DFT results

HSE06 ΔSCF on r²SCAN+rVV10 geometries predicts that an N atom (in C4H11N2Sb; bonded to 2 C and Sb; accepting an H bond from O) of the adsorbed product of the step O-Sb(NMe2)2* + H → O-Sb(NMe2)(NMeCH2)* + H2 (earlier: Sb(NMe2)3 binds at O-H and loses NMe2 as HNMe2) on low-cristobalite SiO2 (101) facet terminated by single silanols at 4.9/nm² (coverage 0.61 per nm²) (remark: not checked against measurements; the product may have lower forms; less sure, as electrons probably drifted into a level that the hole pulls down) has a core-level N 1s binding-energy shift (relative to N bonded to 2 C and Sb in gaseous Sb(NMe2)3) of 0.78 eV.
HSE06 ΔSCF on r²SCAN+rVV10 geometries predicts that a C atom (in a molecule with no bond to the surface; bonded to 2 H, C and Ru; one of 2 alike) of intact adsorbed (2,4-dimethylpentadienyl)(ethylcyclopentadienyl)ruthenium on amorphous Al2O3 with 7.2 OH per nm² (coverage 0.90 per nm²) (remark: its lab check passed, but had no case like this; one small patch, and a learned potential made the glass; the surface is metastable, as it has a lower form) has a core-level C 1s binding energy (from the vacuum level of the adsorbate-free surface, calibrated to one measured line) of 288.84 eV.
r²SCAN molecular dynamics predicts that one impact of a neutral 35 eV Ar atom on fluorinated monoclinic HfO2(-111), with 18.3 F per nm² (incident along the normal, aimed at a point 0.1 Å from the highest atom, which is F, on a line that passes 0.08 Å from F 1.8 Å above the top and 0.69 Å from Hf at the top, slab at 0 K) (remark: not checked against measurements; one trajectory, not a mean) has an exit angle of the F ejected from the front (from the normal) of 44 degrees, an exit angle of the reflected Ar (from the normal) of 43 degrees and a scattering angle of the reflected Ar (from its incident direction) of 137 degrees.
DFT (r2SCAN) predicts that an O atom (bonded to 2 In and 2 Zn; 2.91 Å from the defect) at interstitial H (charge -1; as H on metal; nearest metals Zn at 1.7 Å, Zn at 1.7 Å, Zn at 2.1 Å, In at 3.4 Å and Zn at 3.5 Å) in amorphous In-Zn oxide (In:Zn = 1:1) (remark: such values missed their lab check; a learned potential made the glass; usually not the lowest form at this charge; includes a lasting rearrangement of the glass; the sign means little, as η is near 1) has a quadrupole coupling C_Q of ¹⁷O of -2.48 MHz and a field-gradient asymmetry η of 0.94.
r²SCAN+rVV10 gives the reaction In-O + H2 → In-H + H-O of one molecule with one In-O bond in a-In2O3 (at one 2.11 Å bond picked as typical, with the attacked In bonded to 5 O, and the leaving O to 4 In at angles of 99°, 117° and 126° to the bond, in the product) (remark: a learned potential made the glass; other bonds change too; reducing the cations instead may be far more favourable) a Bader charge of the attacked In of 1.74 e, a Bader charge of the leaving O of -1.29 e, a Bader charge of the molecule's attacking H of -0.34 e and a Bader charge of the transferred H of 0.56 e.
harmonic transition-state theory on RPBE//rev-vdW-DF2 gives CH3CH2OH* → CH3CHOH* + H* on Rh(111) at a MeCp precoverage of 1.9 nm⁻² (1.57 nm² cell) (remark: any barrier to entering the layer is left out) a log10 of the reaction probability per collision from the gas (300 °C, if the layer doesn't block it) of -11.9.
r²SCAN+rVV10 gives SiH2(NHtBu)2 adsorbed on bare wurtzite ZnO(10-10) (coverage 0.54 per nm², intact) (remark: at best metastable, as a reacted form is lower in r2SCAN+rVV10) a net Bader charge on the adsorbate of 0.36 e and a vacuum level shift on adsorption of -0.59 eV.
RPBE//rev-vdW-DF2 gives SiH4 adsorbed on Mo(321) precovered with 1.8 acac per nm² (1.67 nm² cell, acac: acetylacetonate) (remark: the same calculation in rev-vdW-DF2 missed its lab check on clean surfaces; an adsorbed state may be short-lived; it may split as it lands; the layer has a lower arrangement that the search missed) an adsorption energy (negative if bound) of -0.74 eV.
r²SCAN+rVV10 predicts that the band of the antisymmetric C-H stretch of CH3 bonded to N (the higher in wavenumber of 2 such; 2 modes per cell) at the reacting site after the step SiMe3(NMe2) → SiMe3* + NMe2* on bare Si(100), with buckled dimers (p(2×2)) (1.2 nm² cell) (remark: not checked against measurements; the product may have lower forms) has an infrared intensity (per cell, field normal to the surface) of 11 km/mol.
RPBE//rev-vdW-DF2 gives Al(C2H5)3 adsorbed on the PF3-precovered (2.2 nm⁻²), Al/Co-terminated CoAl(110) surface (0.91 nm² cell) (remark: the same calculation in rev-vdW-DF2 missed its lab check on clean surfaces; an adsorbed state may be short-lived; it may split as it lands) an adsorption energy (negative if bound) of 0.84 eV and a change in adsorption energy from the clean surface (positive if weaker) of 1.08 eV.
DFT (r2SCAN) gives a rhodium-for-ruthenium substitution in RuTi intermetallic (space group No. 221) (remark: not checked against measurements) a solution energy (against bulk Rh and bulk Ru) of -0.02 eV.
harmonic transition-state theory on RPBE//rev-vdW-DF2 predicts that the reaction of adsorbed ZrCl4 with adsorbed AlCl3 to adsorbed AlCl4 and adsorbed ZrCl3 on Al-terminated D0₂₃-ZrAl3(110) (remark: a much lower path may exist; further bonds break past the saddle) has a log10 of the forward rate constant in s⁻¹ (200 °C, per site at unit coverages) of -10.8, a log10 of the forward rate constant in s⁻¹ (300 °C, per site at unit coverages) of -6.7, a log10 of the forward rate constant in s⁻¹ (400 °C, per site at unit coverages) of -3.9 and a log10 of the backward rate constant in s⁻¹ (300 °C, per site at unit coverages) of 1.0.
ωB97X-V predicts that an intermediate formed when H2 oxidatively adds to CoH(PF3)3 in the gas phase to afford CoH3(PF3)3 (singlet, with both the old and the new bonds) has a total Hirshfeld charge on the first reactant's atoms of -0.07 e.
TASK on r²SCAN geometries predicts that GaAs (F-43m) with Sn on 3.12% of the As sites (6.9×10²⁰ cm⁻³) (periodic array of neutral dopants, at the undoped r2SCAN lattice, no spin-orbit coupling) (remark: the same calculation in HSE06 missed its lab check) has a computed change in the band gap on doping (between the host-like band edges) of -0.198 eV.
vdW-DF2 gives NH2/F-terminated TiN(111), the F filling every site of the would-be next N layer (coverage 1.08 per nm², intact) (remark: not checked against measurements; an idealized termination; a bond of the surface opens) an adsorption energy (negative if bound) of -1.61 eV.
harmonic transition-state theory on r²SCAN+rVV10//rev-vdW-DF2 gives the reaction Ti(CH3)Cl3* → Ti(CH3)Cl2* + Cl* on Al-terminated Al3Ti(110) precovered with 7.1 CH3 per nm² (1.4 nm² cell) (remark: the same calculation in rev-vdW-DF2 missed its lab check on clean surfaces' barriers; an adsorbed state may be short-lived; the layer has a lower arrangement that the search missed; the surface itself rearranges; the layer rearranges into a higher form than its reference, and a lower one may exist; the search may have missed a lower arrangement of the layer; the layer is metastable; a lower path may have been missed; only an estimate, as no saddle converged; may be too fast, as any rise to the separated fragments isn't counted) a log10 of the forward rate constant in s⁻¹ (200 °C) of -6.2, a log10 of the forward rate constant in s⁻¹ (300 °C) of -3.2 and a log10 of the forward rate constant in s⁻¹ (400 °C) of -1.0.
DFT (r2SCAN) gives Ga on Si's site next to Si on C's site in 4H-SiC (space group P63mc) (in its lowest form at each charge) (remark: the pair may not be bound; not checked against measurements) a lowest principal value of the elastic dipole (positive if it expands the crystal) (charge -1, Fermi level at the valence band top) of 24.5 eV, a middle principal value of the elastic dipole (positive if it expands the crystal) (charge -1, Fermi level at the valence band top) of 26.9 eV and a highest principal value of the elastic dipole (positive if it expands the crystal) (charge -1, Fermi level at the valence band top) of 31.2 eV.
DFT (LDA) predicts that perovskite BaZrO3 with 1 Bi and 1 Li both substituting for Ba per 8 formula units (lowest arrangement found, stress-free, space group P4mm) (remark: not checked against measurements) has a computed band gap of 3.39 eV.
RPBE ΔSCF on r²SCAN+rVV10 geometries gives a C atom (in C2H5; bonded to 2 H and C, and to Al of the surface; one of 2 alike) of the adsorbed product of the step ZnEt* → Zn* + Et* (earlier: ZnEt2 dissociates at its bond to Et) on bare Al(111) (coverage 0.91 per nm²) (remark: not checked against measurements; the product may have lower forms) a core-level C 1s binding-energy shift (relative to C bonded to 3 H and C in gaseous ZnEt2, after adding the adsorbate-free surface's work function) of -3.07 eV.
PBEsol on HSE06 geometries predicts that a fluorine interstitial neighboring a lithium-for-gallium substitution in wurtzite gallium mononitride (space group No. 186) (charge -2, spin 1/2, about Cs symmetry) has a net spin on all the F atoms of 0.11 electrons, a net spin on all the Ga atoms of 0.00 electrons, a net spin on all the Li atoms of 0.00 electrons and a net spin on all the N atoms of 0.89 electrons.
RPBE on r²SCAN+rVV10 geometries predicts that a short-circuited Pt(111)/wurtzite Al0.67Sc0.33N(0001)/Pt(111) capacitor (8 cation planes thick, ordered alloy with zigzag chains of the rarer cation, fcc Pt strained to fit the film, abrupt single-domain model, with Ga in place of all the outermost cations at its top interface, polarized away from the top interface) (remark: the same calculation in HSE06 missed its lab check) has an electron barrier (interface that the polarization points away from) of 1.43 eV, an electron barrier (interface that the polarization points toward) of 1.98 eV, a hole barrier (interface that the polarization points away from) of 1.58 eV and a hole barrier (interface that the polarization points toward) of 1.03 eV.
r²SCAN on HSE06 geometries gives a calcium-for-aluminum substitution in w-aluminium nitride (charge +1, spin 1, about Cs symmetry, nucleus: N with 4 Al at 1.86 to 1.91 Å, 2.8 Å from the atom with the most spin, mean of 2 alike) a quadrupole coupling eQVzz/h of ¹⁴N of -0.12 MHz and a net spin on the atom (in its Voronoi cell) of 0.066 electrons.
RPBE//r²SCAN+rVV10 gives the reaction HF(g) → HF(surface, split or whole) on diamond(100)-(2×1), with one H on each dimer atom, after adsorbing 2.0 HF per nm² (1.01 nm² cell) (remark: r2SCAN+rVV10 missed its lab check on metals; a rebuilt layer, which a real surface needn't reach) a mean reaction energy (from zero up to this coverage) of 0.77 eV and a mean reaction energy (from 1.0 per nm² up to this coverage) of -0.15 eV.
DFT (r2SCAN) gives an O atom (bonded to 3 Ga; to 4 Ga without the defect; 3.03 Å from the defect) at an O vacancy holding one H (charge -1; as H on metal; the missing O was bonded to 3 Ga; nearest metals Ga at 1.9 Å, Ga at 2.0 Å, Ga at 2.5 Å, Ga at 2.9 Å and Zn at 3.0 Å) in amorphous gallium zinc oxide with an atomic Ga:Zn ratio of 5:1 (remark: such values missed their lab check; a learned potential made the glass; metals trap two of the electrons; includes a lasting rearrangement of the glass) a quadrupole coupling C_Q of ¹⁷O of 6.20 MHz and a field-gradient asymmetry η of 0.37.
transition-state theory on r²SCAN+rVV10 with PBEsol's prefactor gives a single Nb adatom at a close-packed step on vicinal V(110) (remark: this method missed its lab check on barriers) a rate per path of descending the step by a hop (25 °C) of 1.2e-16 s⁻¹, a rate per path of descending the step by a hop (100 °C) of 5.8e-11 s⁻¹, a rate per path of descending the step by a hop (250 °C) of 0.00018 s⁻¹ and a rate per path of descending the step by a hop (400 °C) of 0.70 s⁻¹.
HSE06 on r²SCAN+rVV10 geometries gives MoS2 (2H polytype, P63/mmc) containing 7.7×10²⁰ Ru atoms per cm³ on 4.17% of its Mo lattice sites (bulk layered crystal, periodic array of neutral dopants, at the undoped r2SCAN+rVV10 lattice, site symmetry mm2, no spin-orbit coupling) (remark: not checked against measurements; another form is close in energy, and other methods may prefer it; the valence band edge is ill-defined) a shift on doping of the lowest level into which the valence band edge splits of -0.154 eV, a spectral weight of the lowest level into which the valence band edge splits of 60 %, a shift on doping of the second-lowest level into which the valence band edge splits of 0.108 eV and a spectral weight of the second-lowest level into which the valence band edge splits of 36 %.
LAK on r²SCAN geometries predicts that an O atom (bonded to 1 In, 1 Ga and 1 Zn; 3.54 Å from the defect) at an O vacancy (charge 0; the missing O was bonded to 1 In and 2 Zn; nearest metals Zn at 1.6 Å, Zn at 1.7 Å, In at 1.8 Å, Zn at 2.8 Å and In at 3.0 Å) in amorphous In-Ga-Zn oxide (In:Ga:Zn = 1:1:4) (remark: such values missed their lab check; a learned potential made the glass) has a quadrupole coupling C_Q of ¹⁷O of 4.25 MHz.
hybrid DFT (HSE06) predicts that a magnesium-for-zirconium substitution neighboring a hafnium-for-zirconium substitution in monoclinic zirconium oxide (space group No. 14) (charge -1, spin 1/2, about C1 symmetry, nucleus: Mg with 6 O at 2.02 to 2.24 Å, part of the defect, 2.18 Å from the atom with the most spin) (remark: this charge is never the stable one; the isotropic part lacks core polarization) has a principal ²⁵Mg hyperfine value (smallest in size) of 1.48 MHz, a principal ²⁵Mg hyperfine value (middle in size) of 2.23 MHz and a principal ²⁵Mg hyperfine value (largest in size) of 2.24 MHz.
DFT (r2SCAN) predicts that an O atom (bonded to 2 Ga and 1 Zn; 2.49 Å from the defect) at interstitial H (charge -1; as a hydroxyl; nearest metals Ga at 2.3 Å, Ga at 2.5 Å, Ga at 2.5 Å, Zn at 3.0 Å and Zn at 3.5 Å) in amorphous Ga-Zn oxide (Ga:Zn = 1:2) (remark: such values missed their lab check; a learned potential made the glass; metals trap two of the electrons, and in HSE06 such forms are almost never as stable as charge +1) has a quadrupole coupling C_Q of ¹⁷O of 6.06 MHz and a field-gradient asymmetry η of 0.46.
RPBE ΔSCF on r²SCAN+rVV10 geometries gives an O atom (bonded to C and Si) of intact adsorbed (3-aminopropyl)triethoxysilane on 0.25 ML O(hcp)/Ru(0001)-(2×2) (coverage 0.57 per nm²) (remark: its lab check passed, but had no case like this; the hole is probably overscreened in this small cell) a core-level O 1s binding energy (from the Fermi level, calibrated to one measured line) of 532.72 eV.
TASK on r²SCAN geometries predicts that Be-doped Si (Fd-3m, 7.7×10²⁰ cm⁻³, 1.56 at.% substitutional Be) (periodic array of neutral dopants, at the undoped r2SCAN lattice, no spin-orbit coupling) (remark: not checked against measurements) has a dopant scattering potential for holes (rms matrix element times cell volume, between states 0.58 Å⁻¹ apart and 0.29 eV from the band edge) of 110 eV Å³.
DFT (r2SCAN) gives an unsaturated bond on a Ge atom bonded to three other Ge atoms, close to the interface of SiO2 on Ge(001) (1.1 Å into the Ge from interface 2, total charge 0, reaction: Ge• + H2O → Ge-OH + H) (remark: one path at one site in one model; the released atom ends up bonded, not free; a higher saddle may be missing; only H's modes are counted, with one too many at the saddle; not checked against measurements) a zero-point correction to the forward barrier (with hydrogen) of -0.147 eV, a zero-point correction to the forward barrier (with deuterium) of -0.104 eV, a zero-point correction to the reverse barrier (with hydrogen) of -0.034 eV, a zero-point correction to the reverse barrier (with deuterium) of -0.024 eV, a zero-point correction to the reaction energy (with hydrogen) of -0.113 eV and a zero-point correction to the reaction energy (with deuterium) of -0.080 eV.